Simulation summary

Q: What does DFT-LDA give for a (010)-oriented surface of Zr2NiCu (space group P2_1/m) (thickness t = 8.3 Å) (remark: doubtful: it includes the strain energy of another functional's geometry)?
A: The surface energy is 2.10 J/m^2.